{"compound": "amorphous HfO₂ with 6.7×10¹⁴ OH/cm²", "system": "H2O adsorbed on a full inhibitor layer of HCOOH (bound by HCOOH + OH* → CHO2* + H2O; 6.7 per nm²), 1.19 nm² of surface per supercell", "method": "transition-state theory on ωB97M-V//r2SCAN+rVV10", "remark": "r2SCAN+rVV10 missed its lab check on layers' densities and losses; one patch of a glass that a learned potential made", "Arrhenius activation energy of molecular desorption (250 °C) [eV]": 0.61, "log10 of the rate constant of molecular desorption in s⁻¹ (150 °C)": 9.3, "log10 of the rate constant of molecular desorption in s⁻¹ (250 °C)": 10.7, "log10 of the rate constant of molecular desorption in s⁻¹ (350 °C)": 11.6, "log10 of the rate constant of molecular desorption in s⁻¹ (450 °C)": 12.3}
{"compound": "amorphous SiO₂ with 4.1×10¹⁴ OH/cm²", "system": "reaction O-[C10H23Si]* + Hf(NMe2)4 → O-Hf(NMe2)3* + [C10H23Si]NMe2 (Hf(NMe2)4 = tetrakis(dimethylamido)hafnium) at a full inhibitor layer of (dimethylamino)dimethyl(octyl)silane (bound by SiMe2(nOct)(NMe2) + H* → SiC10H23* + C2H7N; 2.8 per nm²), 1.45 nm² of surface per supercell", "method": "r2SCAN+rVV10", "remark": "one patch of a glass that a learned potential made; the slab has a lower form", "Bader charge of the reacting O atom at the transition state [e]": -1.63, "Bader charge of the reacting Si atom at the transition state [e]": 2.98, "Bader charge of the reacting Hf atom at the transition state [e]": 2.45, "Bader charge of the reacting N atom at the transition state [e]": -1.41}